First-principles data

tetragonal O4 Sn1 Zn2 in I-42d by r2SCAN+rVV10 -> net moment 0.00 μB/atom
hexagonal Co1 Sc6 Te2 in P-62m by r2SCAN -> net moment 0.00 μB/atom
cubic Ge6 Ir7 U4 in Im-3m by r2SCAN -> net moment 0.00 μB/atom
Nb3Se4S2 in C2/m by r2SCAN+rVV10 -> net moment 0.00 μB/atom
orthorhombic Ba3 O7 Sr4 in Immm by r2SCANh -> net moment 0.00 μB/atom
monoclinic Ag1 Mo2 O8 Sb1 in C2/m by r2SCAN+rVV10 -> net moment 0.00 μB/atom
LuSnO in P4/nmm by r2SCAN -> net moment 0.00 μB/atom
triclinic N40 Pt1 Si29 in P1 by r2SCAN -> net moment 0.00 μB/atom
hexagonal Hf3 Mg5 in P-6m2 by r2SCAN+rVV10 -> net moment 0.00 μB/atom
Ca5ZnO6 in C2/m by r2SCAN -> net moment 0.00 μB/atom
orthorhombic Pt5 Ti2 V1 in Ibam by r2SCAN -> net moment 0.00 μB/atom
monoclinic Au4 Ca5 in P2_1/c by r2SCAN -> net moment 0.00 μB/atom
cubic Cu1 O32 Sn3 Zr12 in I-43m by r2SCAN -> net moment 0.00 μB/atom
orthorhombic Na1 O4 Sc1 Ti1 in Pmc2_1 by r2SCAN+rVV10 -> net moment 0.00 μB/atom
Sc2TeS2 in Immm by HSE06 -> net moment 0.00 μB/atom
A-type La2O3 by r2SCANh -> net moment 0.00 μB/atom
α-MgAgSb by r2SCAN+rVV10 -> net moment 0.00 μB/atom
Zr2GaN in P63/mmc by PBEsol -> net moment 0.00 μB/atom
elpasolite Cs2NaScF6 in Fm-3m by r2SCAN+rVV10 -> net moment 0.00 μB/atom
1T-SnSe2 by r2SCAN+rVV10 -> net moment 0.00 μB/atom
NaGeSbO5 in C2/c by r2SCAN+rVV10 -> net moment 0.00 μB/atom
triclinic Li3 Na1 Nb8 O22 in P1 by r2SCANh -> net moment 0.00 μB/atom
monoclinic In2 Mg7 in C2/m by r2SCAN -> net moment 0.00 μB/atom
hexagonal B1 Hf5 Sn3 in P6_3/mcm by r2SCAN -> net moment 0.00 μB/atom